Computed values

* Pd$_{2}$TiIn in Fm$\bar{3}$m: optB88-vdW magnetic moment per atom 0.00 μB per atom
* Mn15Si26 in I-42d: DFT-LDA magnetic moment per atom 0.00 μB per atom
* CaCuP$_{2}$O$_{7}$ in P2$_{1}$/c: r2SCAN0 (remark: in its own antiferromagnetic order) magnetic moment per atom 0.00 μB per atom
* Ni31Si12 in P321: rVV10 magnetic moment per atom 0.00 μB per atom